With r²SCAN, we obtain for Gd₆Ni₂Sn intermetallic (Immm) a maximum on-site magnetic moment of 7.30 μ_B, a saturation magnetization of 2.30 T, a magnitude of the spin polarisation of the Fermi-level density of states of 36 % and a min(E_non-FM) − EFM of 16 meV per magnetic atom.